DFT results

orthorhombic Nb3 Sn2 V1 (No. 38); GGA-PBEsol; bulk elastic modulus: 163 GPa
orthorhombic Pd1 Rh1 V1 W1 (No. 47); MACE-MPA-0 (machine-learned potential); bulk elastic modulus: 233 GPa
monoclinic Ge1 Mg4 S1 Se4 (No. 8); PET-OMAD-S (machine-learned potential); bulk elastic modulus: 65 GPa
Sc2CS (R3m); GGA-PBEsol; bulk elastic modulus: 132 GPa
tetragonal Ag2 Cu2 Te4 Ti1 (No. 121); GGA-PBEsol; bulk elastic modulus: 54 GPa
Ba2Mg2P2O (I4/mmm); GGA-PBEsol; bulk elastic modulus: 46 GPa
monoclinic Cd1 Cu2 In2 Se5 (No. 8); GGA-PBEsol; bulk elastic modulus: 60 GPa
monoclinic Al1 C3 In2 Nb6 (No. 8); GGA-PBEsol; bulk elastic modulus: 176 GPa
monoclinic Ag1 Se4 Sr2 Y1 (No. 10); SevenNet-l3i5 (machine-learned potential); bulk elastic modulus: 49 GPa
tetragonal La1 Sn1 Zn1 (No. 129); MACE-MPA-0 (machine-learned potential); bulk elastic modulus: 55 GPa
MgZn4Se2Te3 (R3m); PET-OMat-S (machine-learned potential); bulk elastic modulus: 43 GPa
triclinic Au1 In1 O6 Sc2 (No. 2); GGA-PBEsol; bulk elastic modulus: 172 GPa
orthorhombic Al2 Ga3 N3 O3 (No. 25); GGA-PBEsol; bulk elastic modulus: 118 GPa
MnAu5 (P-62m); GGA-PBEsol; bulk elastic modulus: 158 GPa
hexagonal Fr1 Te2 Y1 (No. 194); DFT-LDA; bulk elastic modulus: 33 GPa
cubic In1 O1 Sr3 (No. 221); GGA-PBEsol; bulk elastic modulus: 42 GPa